Simulation summary

PBE+D3(BJ) predicts that MoReTe₄ in Cm (uniaxial strain ∥ [010]: -1.5%) has a density of states within about 0.2 eV of the Fermi level of 0.412 states/eV per atom, an energy relative to the unstrained cell of 1.822 meV/atom and a uniaxial stress, positive in tension of -1.597 GPa.